DFT results

## substrate-free HfO2 film 2 cation layers thick, cut parallel to the (101) plane of the tetragonal P42/nmc crystal, orientation given for a 3.6 × 3.6 × 5.2 Å bulk cell, top and bottom each with 4 × (O exchanged for 2 F) per 45 Å²
r²SCAN+rVV10 results
remark: not checked against measurements; the film left that phase as it relaxed, and what it became depends on the search
mean surface M–(μ_3-F) bond distance: 2.26 angstrom
mean QTAIM charge of surface F with 3 nearest-neighbour cations: -0.77 e

## 4-cation-layer (0001) free-standing slab of La2O3 in the hexagonal P-3m1 phase, planes indexed in a 3.9 × 3.9 × 6.1 Å lattice, (2×2) surface mesh, loading of 3 HF/53 Å² on each face
r²SCAN+rVV10 results
remark: not checked against measurements; the film left that phase as it relaxed, and what it became depends on the search; the phase may yet survive in DFT
mean surface M–(μ_3-F) bond distance: 2.59 angstrom
mean QTAIM charge of surface F with 3 nearest-neighbour cations: -0.84 e
mean surface M–(μ_3-O) bond distance: 2.32 angstrom
mean QTAIM charge of surface O with 3 nearest-neighbour cations: -1.33 e
mean surface M–(μ_4-O) bond distance: 2.42 angstrom
mean QTAIM charge of surface O with 4 nearest-neighbour cations: -1.35 e